With HSE06, we obtain for a tetragonal Ba2SeTe(110) slab (P4/mmm) (10.1 Å film) an avg. NN distance rNN of 3.340 Å, a height difference between the highest and lowest nuclei in the film of 7.093 Å and a shortest interatomic contact of 3.223 Å. Calculations on Na_Li (site 1 of 2) in wurtz-kesterite Li2ZnGeSe4 (1 in 8) with PBEsol yield an energy of substitution of 0.35 eV. With PBEsol+DMFT, we obtain for a (110)-oriented slab of VCoAs (about 8 Å thick (on the ordered crystal's own axes), with Fe for the outermost Co) a computed energy gap of 0.00 eV. Calculations on the (100) surface of V10Mn (C2/m) (20.6 Å film) with HSE06 (remark: doubtful: it includes the strain energy of another functional's geometry) yield a specific surface energy of 2.96 J m⁻². With ωB97X, we obtain for monoclinic HgAl2Ga2Sb4Te (Pm) (remark: doubtful: it includes the strain energy of another functional's geometry) a ΔE_mix vs. R3m HgGa4Sb4Te and R3m HgAl4Sb4Te of 1.775 meV per atom. With HSE06, we obtain for the (010) surface of Pb4CdS5 (Immm) (11.7 Å film) an electron affinity χ of 2.91 eV. Calculations on monoclinic Ag5Sn (C2/m) with r2SCAN yield a shortest interatomic contact of 2.938 Å. With r2SCAN, we obtain for Pd7AlGe2 (I4/mmm) a lattice parameter along the a axis of 4.001 Å, a lattice constant c of 19.49 Å, a density ρ of 9.763 g/cm³, an avg. NN distance rNN of 2.541 Å and a shortest interatomic contact of 2.482 Å. Calculations on Li_Ge (site 1 of 2) in alpha-Ge3N4 (1 in 12) with GAM (remark: doubtful: it includes the strain energy of another functional's geometry) yield an energy of substitution of 4.63 eV. With PET-OMAD-S (machine-learned potential), we obtain for Sr_Ba (14-fold site) in hexagonal Ba5Ga5Sn (P-6m2) (1 in 15) an energy of substitution of 0.03 eV. Calculations on C_P (site 4 of 6) in monoclinic Ga5Al3P6As2 (Cm) (1 in 12) with PET-MAD-S 1.6 (machine-learned potential) yield an energy of substitution of 2.57 eV. With SOGGA, we obtain for Ga6As3P2Sb (Cm) (remark: doubtful: it includes the strain energy of another functional's geometry) a ΔE_mix vs. Cm Ga6P5Sb and Cm Ga6As5Sb of 16.42 meV per atom. With r2SCAN, we obtain for a neutral Sr vacancy in SrCoGe2 (R-3m) (32-atom cell) a density of states within about 0.4 eV of the Fermi energy of 0.482 states/eV per atom, a spin polarisation near the Fermi level of -34.75 % and a maximum site-projected spin moment of 1.172 Bohr magnetons. Calculations on a tetragonal CuGeP2(110) slab (I-42d) (7.5 Å film) with r2SCAN yield a density of states within about 0.2 eV of the Fermi energy of 0.320 states/eV per atom. Calculations on monoclinic K3Na3Pt3SbTe5 (Cm) (close pair) with HSE06 yield a computed largest gap near EF of 0.935 eV and a computed electronic gap between occupied and empty levels of 0.935 eV. With TASK, we obtain for a two-dimensional (2D) nanosheet of rhombohedral Bi2Se2Te (R3m) (2 layers) a me* of 0.16 m0. Calculations on Pb_Ga in rhombohedral HfZn3Ga3 (R-3m) (1 in 12) with r2SCAN yield a density of states within about 0.4 eV of the Fermi energy of 0.239 states/eV per atom. Calculations on a monoclinic Sc5S2(001) slab (C2/c) (12.4 Å film) with r2SCAN+D3(BJ)-ATM yield a density of states within about 0.2 eV of the Fermi energy of 1.091 states/eV per atom. Calculations on rhombohedral In5N2PAs2 (R3m) with r2SCAN+SOC (remark: doubtful: it includes the strain energy of another functional's geometry) yield a formation energy from the elements of -0.06 eV per atom. With SG4, we obtain for monoclinic Au2Ag3 (C2/m) a density of states within about 0.4 eV of the Fermi energy of 0.262 states/eV per atom. Calculations on a monoclinic Ga3PAs2(100) slab (C2) (17.8 Å film) with PBEsol yield an electron affinity χ of 4.20 eV. Calculations on trigonal ZnIr2Sn2 (P-3m1) with PBEsol yield a density of states within about 0.2 eV of the Fermi energy of 0.419 states/eV per atom, a Voigt–Reuss–Hill shear modulus of 55.86 GPa, a Young's modulus E in the Hill approximation of 150.0 GPa, a c11 of 217.7 GPa, a c12 of 129.1 GPa and a c13 of 116.4 GPa. Calculations on Fe_Co in tetragonal Ti2MnRh2CoAl2 (P-4m2) (1 in 4) with r2SCAN (remark: doubtful: the average over energy may be far from the value at the Fermi level itself, and can even change the other way) yield a density of states within about 0.4 eV of the Fermi energy of 0.622 states/eV per atom. Calculations on Pb_Ge in inverse Heusler Mn2CoGe (F-43m) (1 in 8) with PBEsol+DMFT yield a maximum PM-phase persistent d-shell moment of 2.902 Bohr magnetons and a max. instantaneous d moment of 3.196 Bohr magnetons. Calculations on a rhombohedral Pb3Sn2Se4Te(11-20) slab (R3m) (8.6 Å film) with HSE06 yield a computed smallest direct gap of 1.441 eV. With PBEsol, we obtain for Ta_Sc (4-fold site) in orthorhombic Sc5Si2Sb (Fmmm) (1 in 20) an energy of substitution of 0.45 eV. With r2SCAN, we obtain for monoclinic BaCuBiSe3 (P21/m) a me* of 0.31 m0. Calculations on an orthorhombic K2Pd2CoS4(110) slab (Fmmm) (10.5 Å film) with r2SCAN yield an ionisation energy of 4.29 eV. Calculations on Mg_i^{0} in monoclinic Mg3CdSn2O6 (Pm) (24-atom cell) with sX-LDA yield a computed largest gap near EF of 0.694 eV and a computed electronic gap between occupied and empty levels of 0.694 eV. Calculations on Sc_Fe in rhombohedral BiFeO3 (1 in 8) with PBEsol yield an energy of substitution of -5.38 eV. With PBEsol, we obtain for the (11-20) surface of Cr2GaC (R3m) (4.2 Å film) an avg. NN distance rNN of 2.030 Å, a height difference between the highest and lowest nuclei in the film of 2.882 Å and a shortest interatomic contact of 1.849 Å. With r2SCAN, we obtain for a tetragonal KNa2CrO4(100) slab (I-42m) (5.7 Å film) an electron affinity χ of 3.20 eV.